Crystal, Space group, System, Method, Remark, Formation energy [eV per atom]
Hf4Y2C3N3, "P2/m, monoclinic", "superlattice, 1/1 stacking", HSE06, doubtful: it includes the strain energy of another functional's geometry, -1.45
In4P2AsSb, "I-4, tetragonal", -, LDA, doubtful: it includes the strain energy of another functional's geometry, -0.17
In2Al2PNSb2, Pmm2, 1 + 1 superlattice, PBEsol, -, -0.04
Ag2SnAsSe4, P1, -, PET-OMAD-S (machine-learned potential), -, -0.17
Re2S2TeSe, "Imm2, orthorhombic", "superlattice, 1/1 stacking", PBEsol, -, -0.46
Ir3Ge2, "P-3m1, trigonal", -, RPA@r2SCAN, -, -0.15
AuCuNi4, "P-3m1, trigonal", "superlattice, 2/2 stacking", OFR2, doubtful: it includes the strain energy of another functional's geometry, 0.16
CoVGe2, "P4/nmm, tetragonal", -, HSE06, -, -0.03